tetragonal NiPdSn₂ in P4mm | DFT-PBEsol | density of states within about 0.4 eV of the Fermi level 0.374 states/eV per atom
Sc3AsTe3 in P21/m, neutral As vacancy, 28-atom cell | DFT-r2SCAN | density of states within about 0.4 eV of the Fermi level 0.266 states/eV per atom
trigonal ReS₇SeW₃ in P3m1, S-site F (site 7 of 7), 1 in 21 | rVV10 | density of states within about 0.4 eV of the Fermi level 0.327 states/eV per atom
monoclinic FeGa₅Ir₆ in C2/m, Ga-site Ge (site 3 of 3), 1 in 10 | DFT-PBEsol | density of states within about 0.4 eV of the Fermi level 0.689 states/eV per atom | spin polarisation near the Fermi level -39.13 % | net spin moment of the cell 7.909 μB | largest spin moment on one atom 3.074 μB
trigonal In₃IrRhTi₃ in P3, Rh-site Pt, 1 in 6 | HSEsol | density of states within about 0.4 eV of the Fermi level 0.338 states/eV per atom
tetragonal Al₂Co₃Fe in P4/mmm | MGGAC | density of states within about 0.4 eV of the Fermi level 0.248 states/eV per atom | spin polarisation near the Fermi level 23.66 % | largest spin moment on one atom 3.030 μB
4Ha-tantalum(IV) selenide, Ta-site La (site 2 of 3), 1 in 16 | rVV10 (remark: doubtful: the cells may differ in a second way, such as a distortion that only some of them made, so their differences needn't come from the stated change) | density of states within about 0.4 eV of the Fermi level 0.634 states/eV per atom
monoclinic LaRuSn in C2/m, neutral Ru self-interstitial, 36-atom cell | r²SCAN+SOC | density of states within about 0.4 eV of the Fermi level 0.542 states/eV per atom
cubic F₆LiW in Fm3̄m, Li-site Ca, 1 in 4 | HISS (remark: doubtful: the average over energy may be far from the value at the Fermi level itself, and can even change the other way) | density of states within about 0.4 eV of the Fermi level 0.349 states/eV per atom
tetragonal CoGaTi₂ in P4/mmm, Co-site Pd, 1 in 8 | DFT-PBEsol | density of states within about 0.4 eV of the Fermi level 1.008 states/eV per atom
Hf10Ge7 in P-31m | r²SCAN+rVV10 | density of states within about 0.4 eV of the Fermi level 0.502 states/eV per atom
tetragonal FeIn₃Pt₁₂ in P4/mmm | r²SCAN+rVV10 | density of states within about 0.4 eV of the Fermi level 0.616 states/eV per atom | spin polarisation near the Fermi level 3.55 % | largest spin moment on one atom 3.626 μB
Hf2TiAl3 in P63/mmc | HLE17 | density of states within about 0.4 eV of the Fermi level 0.971 states/eV per atom
orthorhombic MoPRh in Pnma | r²SCAN+rVV10 | density of states within about 0.4 eV of the Fermi level 0.427 states/eV per atom
cubic MoZn₆ in Fm3̄m | DFT-r2SCAN | density of states within about 0.4 eV of the Fermi level 0.605 states/eV per atom
hexagonal Ga₅InSr₅ in P6̄m2 | DFT-PBEsol | density of states within about 0.4 eV of the Fermi level 0.557 states/eV per atom